When InPbTe in C2/m, monoclinic is calculated with r²SCAN+rVV10+SOC, the electronic DOS in a window of about ±0.4 eV centered on the Fermi energy is 0.183 states/eV per atom. When hcp Ru in P63/mmc (+3% uniaxial strain along [0001]) is calculated with DFT-PBEsol, the lowest ω$_{opt}$(Γ) (< 0 if imaginary) is 185.8 cm⁻¹. We ran optB86b-vdW on ordered SiS$_{0.5}$Te$_{1.5}$ in Cm, monoclinic and found that its electron band mass is 0.54 m_0. When ordered Mg$_{0.5}$Hg$_{0.5}$Se in I$\bar{4}$2d, tetragonal (uniaxial strain ∥ [001]: +2%) is calculated with DFT (r2SCAN), the total energy per atom referenced to zero strain is 0.932 meV atom⁻¹ and the axial stress under uniaxial loading (tensile positive) is 0.552 GPa. We ran DFT-PBEsol on Hg4STe3 in R3m (on the lattice of Cd4STe3) (remark: without LO-TO splitting) and found that its maximum zone-center phonon frequency (no LO-TO splitting) is 242 cm⁻¹. We ran hybrid DFT (HSE06) on ZnHfN$_2$ in I$\bar{4}$2d, tetragonal and found that its theoretical minimum direct band gap is 3.689 eV. When B2 nickel monoaluminide in Pm$\bar{3}$m, cubic (under +4.5% shear between [110] and [001]) is calculated with EAM (force field) (remark: without LO-TO splitting), the maximum zone-center phonon frequency (no LO-TO splitting) is 352 cm⁻¹. We ran DFT-PBEsol on FrKCl$_2$ in R$\bar{3}$m, rhombohedral (remark: doubtful) and found that its directionally averaged hole effective mass (harmonic mean) is 1.475 m_0. We ran DFT (r2SCAN) on Ba$_2$SbAs$_3$Bi$_2$ in P1, triclinic (remark: doubtful: the gap is so narrow that the bands may be inverted) and found that its electron band mass is 0.31 m_0. When TaWSe$_3$S in Pm, monoclinic (-0.75% (001) biaxial strain) is calculated with HISS+SOC, the electronic DOS in a window of about ±0.2 eV centered on the Fermi energy is 0.342 states/eV per atom. We ran DFT (LDA) on Y$_2$ScInN$_4$ in Pmm2, orthorhombic and found that its theoretical minimum direct band gap is 0.729 eV. When YHf2N3 in P-3m1 (-2% uniaxial strain along [0001]) is calculated with r²SCAN+D3(BJ)-ATM, the electronic DOS in a window of about ±0.2 eV centered on the Fermi energy is 0.239 states/eV per atom, the total energy per atom referenced to zero strain is 5.982 meV atom⁻¹ and the axial stress under uniaxial loading (tensile positive) is -7.773 GPa. We ran DFT-PBEsol on LaPdAu$_2$ in R3m, rhombohedral and found that its lowest ω$_{opt}$(Γ) (< 0 if imaginary) is 35.38 cm⁻¹. We ran DFT (r2SCAN) on Y2Ag3 in I4/mmm and found that its electronic DOS in a window of about ±0.2 eV centered on the Fermi energy is 0.612 states/eV per atom, its Drude ħω_p (rms average over x, y and z) is 4.287 eV, its in-plane Drude plasma frequency is 4.389 eV, its ω$_p$ ∥ c is 4.076 eV, its directionally averaged resistivity–mean free path product is 14.33 10⁻¹⁶ Ω m² and its basal-plane resistivity scaling figure of merit (ρ$_{0λ}$) is 14.02 10⁻¹⁶ Ω m². When YPb$_2$BiO$_6$ in C2/m, monoclinic is calculated with DFT (LDA), the ΔH$_f$ is -1.99 eV per atom. We ran PET-MAD-S 1.6 (machine-learned potential) on YScNb$_2$Ge$_2$ in P4mm, tetragonal (remark: doubtful: the cell is unstable against strain in DFT) and found that its single-crystal elastic constant C11 is 115.1 GPa, its single-crystal elastic constant C12 is 120.4 GPa, its single-crystal elastic constant C13 is 49.23 GPa, its single-crystal elastic constant C33 is 157.8 GPa and its single-crystal elastic constant C44 is 58.49 GPa. When scheelite-type YVO4 in I41/a (+1% uniaxial strain along [001]) is calculated with DFT-PBEsol, the total energy per atom referenced to zero strain is 0.580 meV atom⁻¹ and the axial stress under uniaxial loading (tensile positive) is 1.591 GPa. We ran EAM (force field) on ZrNiCuAl in F-43m and found that its single-crystal elastic constant C11 is 101.0 GPa, its single-crystal elastic constant C12 is 105.2 GPa and its single-crystal elastic constant C44 is 50.25 GPa. When Ti$_6$PtIn in Pm$\bar{3}$, cubic is calculated with DFT-PBEsol, the bulk modulus is 142 GPa. We ran DFT-PBEsol on PtSiS in Pca2$_1$, orthorhombic and found that its directionally averaged hole effective mass (harmonic mean) is 0.389 m_0, its polycrystalline shear modulus in the Voigt-Reuss-Hill approximation is 89.15 GPa, its Young's modulus (Voigt–Reuss–Hill average) is 226.7 GPa, its ν (Hill average) is 0.272 and its polycrystalline P-wave velocity is 5.673 km s⁻¹. When TaNb$_4$Mo in Cmmm, orthorhombic (uniaxial strain ∥ [100]: -1%) is calculated with PET-OMAD-S (machine-learned potential), the V/N is 17.1 Å3/atom. We ran DFT (r2SCAN) on Al$_2$NP in R3m, rhombohedral ((0001)-plane biaxial strain: -4.5%, cell clamped out of plane) and found that its total energy per atom referenced to zero strain is 57.54 meV atom⁻¹ and its mean biaxial stress (tension positive) is -14.24 GPa. When Ca$_2$La$_4$Sn$_2$AsN in I4/mmm, tetragonal is calculated with SevenNet-l3i5 (machine-learned potential), the V/N is 30.0 Å3/atom. When Au$_2$HgSnS$_3$Te in Cm, monoclinic is calculated with DFT (r2SCAN), the V/N is 27.1 Å3/atom.